formula & symmetry & system & theory & remark & work function Φ [eV] & experiment \\
\hline
ScPt2Si2(100) slab & P4/nmm, no. 129 & 5.8 Å thick film & r2SCAN+SOC & - & 4.6 & - \\
HfTi2C3 & I4/mmm & (110) surface, 13.3 Å film & r²SCAN & - & 4.3 & - \\
Ta2W4Mo & Cm & (010) surface, 4.5 Å film & r2SCAN+SOC & - & 4.6 & - \\
Ba2PdCuP2(11-20) slab & P-6m2, no. 187 & 8.3 Å thick film & GAM & - & 3.0 & - \\
CaAg2In(110) slab & Fm-3m, no. 225 & 4.9 Å thick film & r²SCAN & doubtful & 3.1 & - \\
MoNi2 & P6/mmm & (10-10) surface, 10.5 Å film & HSE & - & 4.9 & - \\
ErCu2Si2(100) slab & I4/mmm, no. 139 & 5.9 Å thick film & HSE & doubtful & 4.2 & - \\
AlCu & - & (010) slab, ca. 8 Å thick, in the ordered crystal's own setting & r²SCAN & - & 4.6 & - \\
NiCuAl2(110) slab & Fm-3m, no. 225 & 6.2 Å thick film & DFT-LDA & - & 4.9 & - \\
VW8Mo4(10-11) slab & R-3m, no. 166 & 11.4 Å thick film & r²SCAN & - & 4.1 & - \\
Ba5Mg(100) slab & C2/m, no. 12 & 20.5 Å thick film & r²SCAN & - & 2.4 & - \\
Ti3Ni & - & (001) slab, thickness ≈ 8 Å & v2-sregTM & - & 4.1 & - \\
VCu2 & - & (101) film, about 10 Å thick ({331} on the underlying cubic axes), with Ni for the outermost Cu & GGA-PBEsol & - & 4.6 & - \\
BaGa2Ge2(100) slab & Cmcm, no. 63 & 8.8 Å thick film & HSEsol & - & 3.3 & - \\
Mo4C3(11-20) slab & R3m, no. 160 & 6.0 Å thick film & HSE & - & 4.3 & - \\
VSnS2Se2 & P2/m, no. 10 & 2D sheet, 2L & DFT-LDA & doubtful & 5.9 & - \\
ZrNiGe(11-20) slab & P63mc, no. 186 & 4.1 Å thick film & TASK & - & 4.0 & - \\
Cr5Co(100) slab & Cmmm, no. 65 & 5.9 Å thick film & r²SCAN & doubtful & 4.8 & - \\
LaZrNbN3(010) slab & P21/m, no. 11 & 9.9 Å thick film & WC & - & 2.5 & - \\
Pd5Se2(001) slab & C2/c, no. 15 & 13.6 Å thick film & GGA-PBEsol & - & 5.0 & - \\
SrRh2Ga2(010) slab & Fddd, no. 70 & 10.5 Å thick film & GGA-PBEsol & - & 4.0 & - \\
BaRuIrGe2(100) slab & I-4m2, no. 119 & 17.1 Å thick film & vdW-DF2 & - & 3.5 & - \\
MoRuGe & - & (11-20) film, about 8 Å thick (on the ordered crystal's own axes), with Pd for the outermost Ru & GGA-PBEsol & - & 4.8 & - \\
PtPd(11-20) slab & P-6m2, no. 187 & 4.1 Å thick film & r²SCAN & - & 4.9 & - \\
Mg2Sc3Pd4 & - & (0001) slab, thickness ≈ 9 Å, indices referred to the ordered cell, Zr substituted for the outermost Sc & r²SCAN & - & 2.7 & - \\
LaNiCu2 & P-1 & (001) surface, 12.0 Å film & HSE12s & - & 3.7 & - \\
La3Ni3Ge2 & - & (001) slab, ca. 8 Å thick, in the ordered crystal's own setting & vdW-DF2 & - & 3.4 & - \\
hafnium nitride(10-10) slab & P63/mmc, no. 194 & 13.5 Å thick film & r²SCAN & - & 3.9 & HfN (Fm-3m): work function = 3.7 eV \\
Ta2NbC3(10-10) slab & P-3m1, no. 164 & 5.4 Å thick film & GGA-PBEsol & - & 4.3 & - \\
TiNb2Ru3(10-10) slab & P-3m1, no. 164 & 15.2 Å thick film & GGA-PBEsol & doubtful: the cells may differ in a second way, such as a distortion that only some of them made, so their differences needn't come from the stated change & 3.9 & - \\
SrMg3Cu(110) slab & P21/m, no. 11 & 8.1 Å thick film & TASK & - & 2.7 & - \\
RhPt(10-11) slab & R-3m, no. 166 & 9.4 Å thick film & r²SCAN & - & 5.4 & - \\